compound & space group & case & method & E$_{vac}$ − E$_F$ [eV] \\
\hline
intermetallic YAgCuIn & F-43m, #216 & (110)-oriented surface, 7.1 Å thick & mTASK & 3.35 \\
Co4Pt5Cu & P4/mmm & (101) surface, 10.6 Å film & DFT-r2SCAN & 4.78 \\